Calculated properties

The Zr_Hf–Si_Hf center in monoclinic hafnium oxide (charge -1, spin 1/2, about C1 symmetry, nucleus: Zr with 7 O at 2.09 to 2.22 Å, part of the defect, 3.33 Å from the atom with the most spin) was studied in HSE06, where its quadrupole interaction constant eQV_zz/h for zirconium-91 equals 34.2 MHz, its electric field gradient asymmetry parameter equals 0.87, its N↑ − N↓ in the atom's Voronoi cell equals 0.007 electrons and its d-orbital spin population in the atom's PAW sphere equals 0.005 electrons.